Calculated properties

* GaSe2 (P1): r2SCAN+rVV10 shifted to the HSE06 gap refractive index in the long-wavelength limit 2.87, ε_inf 8.23, RI at 589 nm 3.32, long-wavelength birefringence 0.786, birefringence at a wavelength of 589 nm 1.341, direct absorption onset at α = 1 μm⁻¹ 1.67 eV
* cubic strontium gallium tantalate (Fm3̄m, No. 225): r2SCAN shifted to the HSE06 gap refractive index in the long-wavelength limit 1.99, ε_inf 3.95, RI at 589 nm 2.02, Abbe's number 41, direct absorption onset at α = 1 μm⁻¹ 5.80 eV, calculated absorption onset energy minus bandgap 0.21 eV